Calculated properties

When a T-phase (P42/nmc) HfO2 (101) film with 6 layers of metal ions and vacuum on both sides (indexed on a 3.6 × 3.6 × 5.2 Å cell, bare, doped with 1 Zr for Hf per 45 Å² cell, dopants in the second cation layer) is calculated with r²SCAN+rVV10 (remark: not checked against measurements; the doped film is only metastable), the solution energy (taking up monoclinic ZrO2 and giving off monoclinic HfO2) is -0.050 eV per Zr and the doping-induced shift of the dopant-side vacuum level relative to the far-side vacuum level is 0.00 eV.